DFT results

| Compound | Case | Theory | Remark | log10 uptake rate on Mo(110) minus log10 uptake rate on Si3N4 at 250 °C | log10 uptake rate on Mo(110) minus log10 uptake rate on Si3N4 at 400 °C |
|---|---|---|---|---|---|
| clean Mo(110) vs. a-Si3N4 bearing 4.3 NH2/nm² and 4.3 NH/nm² | initial uptake of MoCl5 after the inhibitor tris(dimethylamino)(methyl)silane (100 Pa; a layer with a one-molecule gap in each cell wherever it stays), P_prec = 10 Pa | transition-state theory on rev-vdW-DF2//r²SCAN+rVV10 (no better than guessing on published processes) | this method missed its lab check on sticking probabilities; first steps on ideal surfaces, not a film's selectivity; one patch of a glass that a learned potential made; the slab has a lower form; this approach missed its lab check on selectivity; uptake on Mo(110) may be too high; uptake on Si3N4 may be too high | 0.0 | 0.5 |